{"formula": "4H-SiC", "case": "P–Mg complex (P_Si–Mg_Si), 4H polytype, charge +1, spin 1, on the quasi-cubic site of Si and the quasi-cubic site of Si, about C1 symmetry, nucleus: C with 4 Si at 1.88 to 1.90 Å, 2.88 Å from the atom with the most spin", "xc": "DD-PBE0 on HSE06 geometries", "carbon-13 contact hyperfine coupling [MHz]": 5.24, "¹³C anisotropic hyperfine parameter b (A∥ = a + 2b) [MHz]": 4.26, "local spin population from Voronoi analysis [electrons]": 0.076}
{"formula": "diamond (C)", "case": "Ir at a substitutional site (Ir_C), charge 0, spin 1/2, about C3v symmetry, nucleus: C with 3 C at 1.50 Å and 1 Ir at 1.84 Å, 1.84 Å from the atom with the most spin", "xc": "PBEsol on HSE06 geometries", "carbon-13 contact hyperfine coupling [MHz]": 37.6, "¹³C anisotropic hyperfine parameter b (A∥ = a + 2b) [MHz]": 30.7, "local spin population from Voronoi analysis [electrons]": 0.244}